Simulation summary

According to HSE06 hybrid DFT, amorphous Ge20S80 (remark: a learned potential made the glass) has a calculated electronic band gap ignoring tail states of 3.22 eV.
According to HSE06 hybrid DFT, amorphous Ge₀.₁₈Si₀.₀₆Te₀.₅₇Se₀.₁₉ (remark: a learned potential made the glass) has a calculated electronic band gap ignoring tail states of 1.45 eV.
At the HSE06 hybrid DFT level, amorphous Ga₀.₁As₀.₄Te₀.₀₅Se₀.₄₅ (remark: a learned potential made the glass) shows a calculated electronic band gap ignoring tail states of 1.93 eV.
According to HSE06 hybrid DFT, amorphous Ge₀.₁₆S₀.₈₄ (remark: a learned potential made the glass) has a calculated electronic band gap ignoring tail states of 3.28 eV.
At the r²SCAN+D3 level, amorphous Ge29Ga15S56 (remark: a learned potential made the glass) shows a calculated electronic band gap ignoring tail states of 2.10 eV.
At the HSE06 hybrid DFT level, amorphous Ge₀.₁₅As₀.₄₄S₀.₄₁ (remark: a learned potential made the glass) shows a calculated electronic band gap ignoring tail states of 2.27 eV.
At the HSE06 hybrid DFT level, amorphous Ge40Si18S42 (remark: a learned potential made the glass) shows a calculated electronic band gap ignoring tail states of 1.91 eV.
At the HSE06 hybrid DFT level, amorphous Ge₀.₁₁₅Si₀.₁As₀.₂₄S₀.₅₄₅ (remark: a learned potential made the glass) shows a calculated electronic band gap ignoring tail states of 2.71 eV.
According to HSE06 hybrid DFT, amorphous As24Ge11.5Se38.7S25.8 (remark: a learned potential made the glass) has a calculated electronic band gap ignoring tail states of 2.58 eV.
According to HSE06 hybrid DFT, amorphous Ge₀.₁₁₅Si₀.₁₃As₀.₂₄Te₀.₅₁₅ (remark: a learned potential made the glass) has a calculated electronic band gap ignoring tail states of 1.49 eV.
At the HSE06 hybrid DFT level, amorphous Ga₀.₁₃Ge₀.₁₉Te₀.₆₈ (remark: a learned potential made the glass) shows a calculated electronic band gap ignoring tail states of 1.34 eV.
According to r²SCAN+D3, amorphous Ge₀.₂₉S₀.₇₁ (remark: a learned potential made the glass) has a calculated electronic band gap ignoring tail states of 2.34 eV.
At the HSE06 hybrid DFT level, amorphous Ge₀.₂₅As₀.₀₉Te₀.₁₃₂S₀.₅₂₈ (remark: a learned potential made the glass) shows a calculated electronic band gap ignoring tail states of 2.34 eV.
At the HSE06 hybrid DFT level, amorphous Ga₀.₁₅As₀.₄S₀.₄₅ (remark: a learned potential made the glass) shows a calculated electronic band gap ignoring tail states of 2.27 eV.
At the HSE06 hybrid DFT level, amorphous Ga₀.₁₅As₀.₄₅S₀.₄ (remark: a learned potential made the glass) shows a calculated electronic band gap ignoring tail states of 1.89 eV.